{"compound": "ZnSe (space group F-43m) doped with 3.4×10²⁰ cm⁻³ As occupying 1.56% of the Se sublattice", "system": "neutral dopants in a periodic supercell, undoped r2SCAN lattice parameters, without SOC", "method": "DFT (r2SCAN)", "remark": "not checked against measurements; its carriers are neither clearly free nor bound", "ΔE_CBM (doped minus undoped, host cores aligned) [eV]": 0.036, "spectral weight PKm(k) of the conduction band edge state [%]": 100, "percentage contribution of arsenic to the conduction band minimum (CBM) [%]": 0.6}